DFT results

When Ni$_{4}$SiPd$_{3}$ in Pm is calculated with GGA-PBEsol, the Pd-site bond distance averaged over the first neighbor shell is 2.559 angstrom.
When Pd4GeSi in C2/m is calculated with GGA-PBE, the Pd-site bond distance averaged over the first neighbor shell is 2.862 angstrom.
When TiPd3Si3Ge in Pm is calculated with GGA-PBE, the Pd-site bond distance averaged over the first neighbor shell is 2.709 angstrom.